Computed values

## NiPdCo (100) surface (C2/m, no. 12), 5.3 Å thick film
DFT (r2SCAN) results
calculated electronic band gap: 0.0 eV

## HfSnPtSe6 (R3)
SOGGA results
CBM effective mass: 1.13 m_e

## AgRb$_{5}$O$_{2}$Te (P4/mmm, no. 123)
hybrid DFT (HSE06) results
calculated widest DOS gap near the Fermi level E$_{F}$: 2.402 eV
calculated occupied-unoccupied gap: 2.402 eV

## Ga$_{4}$In$_{3}$P$_{5}$As$_{2}$ (Cm, no. 8), P$_{\mathrm{In}}^{0}$ (site 3 of 3), 42-atom supercell
hybrid DFT (HSE06) results
remark: doubtful
calculated widest DOS gap near the Fermi level E$_{F}$: 0.555 eV

## Pd$_{2}$Ti$_{3}$ (110) surface (P4/mmm, no. 123), 8.0 Å thick film
r²SCAN+rVV10 results
electronic density of states near the Fermi level (within about 0.2 eV): 0.956 states/eV per atom
spin polarization near E$_{F}$: 16.81 %
largest atomic spin magnetic moment: 1.364 μB

## BaPt2Sb2 (C2/m), (110) surface, 4.8 Å film
vdW-DF2 results
electronic density of states near the Fermi level (within about 0.2 eV): 0.536 states/eV per atom

## RhPt2Ga2 (P-3m1), (10-11) surface, 8.8 Å film
hybrid DFT (HSE06) results
electronic density of states near the Fermi level (within about 0.2 eV): 0.322 states/eV per atom

## In$_{5}$Hf$_{4}$Sc (P4/mmm, no. 123), Hf$_{\mathrm{Sc}}^{0}$, 40-atom cell, chemical potentials of the pure elements
DFT (r2SCAN) results
defect formation enthalpy ΔH$_{f}$: 0.7 eV

## Y2CoAg (P4/mmm)
DFT (r2SCAN) results
electronic density of states near the Fermi level (within about 0.2 eV): 0.588 states/eV per atom
average electron speed at the Fermi level: 5.158 10⁵ m/s
spin polarization near E$_{F}$: 20.40 %
largest atomic spin magnetic moment: 1.370 μB

## Al$_{2}$Ag$_{2}$Co (11$\bar{2}$0) surface (R3m, no. 160), 8.4 Å thick film
DFT (PBEsol) results
electronic density of states near the Fermi level (within about 0.2 eV): 0.648 states/eV per atom
spin polarization near E$_{F}$: -36.62 %
largest atomic spin magnetic moment: 1.415 μB

## Fe, (0001) film, about 8 Å thick, with Ni for the outermost Fe
MS0 results
work function φ: 4.7 eV

## HfCa$_{6}$S$_{8}$ (Fm$\bar{3}$m, no. 225), V$_{\mathrm{Ca}}^{0}$, 30-atom supercell
r²SCAN0 results
calculated occupied-unoccupied gap: 0.000 eV

## Al$_{3}$In$_{2}$P$_{4}$Sb (010) surface (Cm, no. 8), 6.1 Å thick film
hybrid DFT (HSE06) results
γ$_{surf}$: 0.8 J/m²

## Ni$_{2}$Pt$_{2}$W (C2/m, no. 12), V$_{\mathrm{Ni}}^{0}$, 30-atom cell, chemical potentials of the pure elements
hybrid DFT (HSE06) results
remark: doubtful: it includes the strain energy of another functional's geometry
defect formation enthalpy ΔH$_{f}$: 1.6 eV

## Sn$_{3}$Pt$_{12}$Ti (P4/mmm, no. 123), V$_{\mathrm{Pt}}^{0}$ (site 4 of 5), 32-atom cell, chemical potentials of the pure elements
TM results
remark: doubtful: it includes the strain energy of another functional's geometry
defect formation enthalpy ΔH$_{f}$: 1.8 eV

## SrAg2Zn (R3m), (11-20) surface, 6.8 Å film
DFT (PBEsol) results
remark: doubtful: the cells may differ in a second way, such as a distortion that only some of them made, so their differences needn't come from the stated change
electronic density of states near the Fermi level (within about 0.2 eV): 0.502 states/eV per atom

## Mo$_{2}$Nb$_{2}$TaSi$_{10}$ (Fmmm, no. 69), V$_{\mathrm{Si}}^{0}$ (next to 2 Mo, 5 Si and 3 Ta), 45-atom cell, chemical potentials of the pure elements
DFT (PBEsol) results
defect formation enthalpy ΔH$_{f}$: 3.4 eV

## Rb2TaF2Br4 (C2/m), (110) surface, 17.8 Å film
hybrid DFT (HSE06) results
remark: doubtful: it includes the strain energy of another functional's geometry
γ$_{surf}$: 0.0 J/m²

## Mo$_{2}$W$_{2}$Ta (R$\bar{3}$m, no. 166), Hf$_{\mathrm{W}}$, substitution level 1/14
N12 results
electronic density of states near the Fermi level (within about 0.4 eV): 0.471 states/eV per atom

## GaAu$_{2}$Zr (Fm$\bar{3}$m, no. 225), Cd$_{\mathrm{Au}}$, substitution level 1/16
r²SCAN+D3(BJ)+SOC results
energy of substitution: 0.9 eV

## Zr2Sn3S5Se5 (P3m1)
HSE06+D3(BJ) results
calculated widest DOS gap near the Fermi level E$_{F}$: 1.164 eV
calculated occupied-unoccupied gap: 1.164 eV

## Cd4SnS4Se (Cm)
DFT (r2SCAN) results
remark: doubtful: the average over energy may be far from the value at the Fermi level itself, and can even change the other way
electronic density of states near the Fermi level (within about 0.4 eV): 0.074 states/eV per atom

## cobalt monosilicide (CoSi) (Pnma, no. 62)
DFT (PBEsol) results
electronic density of states near the Fermi level (within about 0.2 eV): 0.564 states/eV per atom
spin polarization near E$_{F}$: -8.24 %
largest atomic spin magnetic moment: 0.159 μB

## In$_{2}$Ni$_{3}$PdZr$_{2}$ (P$\bar{4}$m2, no. 115), Y$_{\mathrm{Zr}}$, substitution level 1/8
hybrid DFT (HSE06) results
electronic density of states near the Fermi level (within about 0.4 eV): 0.502 states/eV per atom